DFT results

When CN [Pnnm] is calculated with r²SCAN, the theoretical band gap is 4.13 eV.